Computed values

## OH-terminated m-HfO2(-111) (terminal OH: 2.3 nm⁻², bridging OH: 2.3 nm⁻²), surface O atom (bonded to H and 2 Hf, and to W of the adsorbate; donating an H bond to O; 0.5 Å below the adsorbate-free surface's top heavy atom) beside the adsorbed product of the step W(CO)6 → W(CO)5* + CO, coverage 0.76 × 10¹⁴ cm⁻²
r2SCAN ΔSCF on r2SCAN+rVV10 geometries results
remark: its lab check passed, but had no case like this; the product may have lower forms
O 1s BE (vs. E_vac of the adsorbate-free surface, one-point calibration to experiment): 536.62 eV
E_B(O 1s) − E_B(substrate O 1s): 1.42 eV
initial-state contribution to the O 1s core-level shift relative to the substrate peak: 0.96 eV
final-state contribution to the O 1s core-level shift relative to the substrate peak: 0.46 eV